a-HfO2 (6.7 OH/nm²), reaction O-H* + Hf(MeCp)2Me(OMe) → O-Hf(MeCp)2(OMe)* + CH4 (Hf(MeCp)2Me(OMe) = methoxo(methyl)bis(methylcyclopentadienyl)hafnium) at a full inhibitor layer of ethanol (bound by EtOH + OH* → C2H5O* + H2O; 5.9 per nm²), 1.19 nm² surface unit cell, gas-phase pressure of 10 Pa; transition-state theory on rev-vdW-DF2//r²SCAN+rVV10 (remark: not checked against measurements; a higher saddle may lie on the way; a surface atom is drawn up, over an unknown barrier; an unconfirmed saddle; one patch of a glass that a learned potential made; with estimated vibrations); log10(r_net / s⁻¹) per site at 150 °C, competing reactions neglected: -35.2; log10(r_net / s⁻¹) per site at 250 °C, competing reactions neglected: -29.4; log10(r_net / s⁻¹) per site at 350 °C, competing reactions neglected: -25.4